{"compound": "an extra N atom in amorphous Ta2N", "system": "mean over cells, no tunneling", "method": "r2SCAN + harmonic transition-state theory", "remark": "not checked against measurements; exchange with the host's own atoms wasn't searched, and may be easier; for H in metallic glasses such barriers are mostly above the measured ones; a learned potential made the glass; may be off by several orders of magnitude", "common logarithm of the diffusion coefficient D (m² s⁻¹) at 25 °C": -42.7, "common logarithm of the diffusion coefficient D (m² s⁻¹) at 100 °C": -35.4, "common logarithm of the diffusion coefficient D (m² s⁻¹) at 400 °C": -22.5}
{"compound": "V", "space_group": "Im-3m", "system": "C migration by the interstitial mechanism", "method": "RPBE + harmonic transition-state theory on rescaled r2SCAN geometries and vibrations", "remark": "the same calculation in r2SCAN missed its lab check on diffusivities; run without spin, though r2SCAN would give the crystal moments", "log₁₀[D(100 °C)/(m² s⁻¹)]": -21.9, "log₁₀[D(400 °C)/(m² s⁻¹)]": -15.1, "log₁₀[D(800 °C)/(m² s⁻¹)]": -11.9, "diffusion E_a (local Arrhenius slope, 400 °C) [eV]": 1.13, "log10 of the diffusion pre-exponential factor D_0 (m²/s) at 400 °C": -6.6}
{"compound": "palladium (Pd)", "space_group": "Fm3̄m, cubic", "system": "diffusion of interstitial S", "method": "r2SCAN+rVV10 + harmonic transition-state theory on rescaled r2SCAN geometries and vibrations", "remark": "not checked against measurements; run without spin, though r2SCAN would give the crystal moments; most of the impurity would be trapped at vacancies, so a measured diffusivity would be lower", "log₁₀[D(100 °C)/(m² s⁻¹)]": -21.4, "log₁₀[D(400 °C)/(m² s⁻¹)]": -14.6, "log₁₀[D(800 °C)/(m² s⁻¹)]": -11.4, "diffusion E_a (local Arrhenius slope, 400 °C) [eV]": 1.13, "log10 of the diffusion pre-exponential factor D_0 (m²/s) at 400 °C": -6.1}
{"compound": "titanium trialuminide (TiAl₃)", "space_group": "I4/mmm, tetragonal", "system": "diffusion of interstitial Cl, easiest diffusion direction, lying in (001)", "method": "r2SCAN + harmonic transition-state theory", "remark": "not checked against measurements; most of the impurity would be trapped at vacancies, so a measured diffusivity would be lower", "log₁₀[D(100 °C)/(m² s⁻¹)]": -10.4, "log₁₀[D(400 °C)/(m² s⁻¹)]": -8.6, "log₁₀[D(800 °C)/(m² s⁻¹)]": -7.8, "diffusion E_a (local Arrhenius slope, 400 °C) [eV]": 0.29, "log10 of the diffusion pre-exponential factor D_0 (m²/s) at 400 °C": -6.5}
{"compound": "ruthenium (Ru)", "space_group": "P6₃/mmc, hexagonal", "system": "diffusion of interstitial O, slowest axis, ∥ (001) plane", "method": "r2SCAN+rVV10 + harmonic transition-state theory on rescaled r2SCAN geometries and vibrations", "remark": "the same calculation in r2SCAN missed its lab check on diffusivities; reaching this path from the most stable site may cost more", "log₁₀[D(100 °C)/(m² s⁻¹)]": -25.7, "log₁₀[D(400 °C)/(m² s⁻¹)]": -17.0, "log₁₀[D(800 °C)/(m² s⁻¹)]": -13.0, "diffusion E_a (local Arrhenius slope, 400 °C) [eV]": 1.45, "log10 of the diffusion pre-exponential factor D_0 (m²/s) at 400 °C": -6.2}
{"compound": "trimolybdenum silicide (Mo₃Si)", "space_group": "Pm3̄n, cubic", "system": "diffusion of interstitial F", "method": "r2SCAN + harmonic transition-state theory", "remark": "not checked against measurements; most of the impurity would be trapped at vacancies, so a measured diffusivity would be lower", "log₁₀[D(100 °C)/(m² s⁻¹)]": -12.0, "log₁₀[D(400 °C)/(m² s⁻¹)]": -9.7, "log₁₀[D(800 °C)/(m² s⁻¹)]": -8.7, "diffusion E_a (local Arrhenius slope, 400 °C) [eV]": 0.37, "log10 of the diffusion pre-exponential factor D_0 (m²/s) at 400 °C": -7.0}
{"compound": "titanium disilicide (TiSi₂)", "space_group": "Fddd, orthorhombic", "system": "diffusion of interstitial S, fastest-direction component, along [001] indexed with a as the short axis and c as the long axis, host Si pushed off its site and replaced by S in the equilibrium geometry", "method": "r2SCAN+rVV10 + harmonic transition-state theory on rescaled r2SCAN geometries and vibrations", "remark": "not checked against measurements; most of the impurity would be trapped at vacancies, so a measured diffusivity would be lower", "log₁₀[D(100 °C)/(m² s⁻¹)]": -23.4, "log₁₀[D(400 °C)/(m² s⁻¹)]": -15.8, "log₁₀[D(800 °C)/(m² s⁻¹)]": -12.3, "diffusion E_a (local Arrhenius slope, 400 °C) [eV]": 1.26, "log10 of the diffusion pre-exponential factor D_0 (m²/s) at 400 °C": -6.3}
{"compound": "single F atom inserted into amorphous MoN", "system": "mean across supercells, quantum tunneling not included", "method": "r2SCAN + harmonic transition-state theory", "remark": "not checked against measurements; a most stable site has a host atom moved to another place, and a lower one may have been missed; for H in metallic glasses such barriers are mostly above the measured ones; a learned potential made the glass; may be off by several orders of magnitude", "common logarithm of the diffusion coefficient D (m² s⁻¹) at 25 °C": -51.4, "common logarithm of the diffusion coefficient D (m² s⁻¹) at 100 °C": -42.5, "common logarithm of the diffusion coefficient D (m² s⁻¹) at 400 °C": -26.6}